At the r²SCAN ΔSCF on r²SCAN+rVV10 geometries level, a surface Ru atom (bonded to 6 Al and 4 Ru, and to C and Al of the adsorbate; 0.2 Å above the adsorbate-free surface's top heavy atom) beside intact adsorbed AlMe2Cl on bare RuAl(110) (coverage 1.00 per nm²) (remark: its lab check passed, but had no case like this; at best metastable, as a reacted form is lower) shows a core-level Ru 3d5/2 binding-energy shift (relative to the substrate's own line) of 0.26 eV, an initial-state part of the Ru 3d5/2 shift (relative to the substrate's own line) of 0.28 eV and a final-state (screening) part of the Ru 3d5/2 shift (relative to the substrate's own line) of -0.02 eV.